First-principles data

At the HSE06 at r2SCAN's lattice level, S on C's site next to a vacancy of C in 4H-SiC (P63mc) (4H polytype, charge +1, Cs symmetry, atom: the defect's S, with 4 Si as neighbours) shows a single-atom (Einstein) wavenumber (stiffest axis, with all other atoms held) of 422 cm-1. At the HSE06-D3(BJ)//r2SCAN+rVV10 level, the etch step (*Ge)(*GeH)(*Si)Si(OH) + HCl(g) → (*GeH)(*Si)SiCl(OH) + *GeH (HCl breaking the Si-Ge back bond) on OH/H-terminated Si0.5Ge0.5(100) (OH on Si and H on Ge in each dimer, alternating sides of the row) (at the Si that starts bonded to O at 1.66, Si at 2.36, Ge at 2.39 and Ge at 2.47 Å, whose 2.39 Å bond breaks, 1.22 nm² cell) (remark: its k-points omit Γ, so the gap may be too wide; one random arrangement of the alloy) shows a calculated gap of the thin slab with its surface states (before the step) of 1.89 eV, a highest occupied level of the slab (before the step, relative to vacuum) of -4.99 eV, a lowest unoccupied level of the slab (before the step, relative to vacuum) of -3.10 eV, a calculated gap of the thin slab with its surface states (after the step, with any gaseous product gone) of 2.04 eV, a highest occupied level of the slab (after the step, with any gaseous product gone, relative to vacuum) of -5.16 eV and a lowest unoccupied level of the slab (after the step, with any gaseous product gone, relative to vacuum) of -3.11 eV. At the r2SCAN ΔSCF level, an O atom (neighbours Ga at 1.86 Å (which has 4 O), Zn at 2.05 Å (5 O), Zn at 2.06 Å (4 O), In at 2.20 Å (5 O); 2.38 Å from the defect) at an O vacancy with one H 2.7 Å away (charge -1; as H on metal; the missing O was bonded to 1 In and 2 Zn; the metals nearest to the vacant site are Zn at 1.2 Å, Zn at 1.8 Å, In at 2.3 Å, Ga at 2.9 Å and Ga at 2.9 Å) in glassy InGaZnO4 (remark: not checked against measurements; a learned potential made the glass; metals trap two of the electrons, and in HSE06 such forms are almost never as stable as charge +1; without the cell's charged background, about 0.2 eV higher per unit of positive charge) shows a core-level O 1s binding-energy shift (relative to its element's mean in the defect-free film) of 0.26 eV. According to PBEsol, a step kink (step edge ∥ [1-11]) on the (110) surface of cubic W (tungsten) (No. 229) (unreconstructed, from the vicinal (15 10 -3) surface with kinks 10.0 Å apart and terraces 8.8 Å wide, mean over the W atoms with 8 neighbours within 3.28 Å) has an outward displacement from the bulk site (normal to the vicinal surface) of -0.18 Å, a mean change in its bond lengths from the bulk of -2.8 % and a centre of its occupied d states (relative to the Fermi level) of -2.26 eV.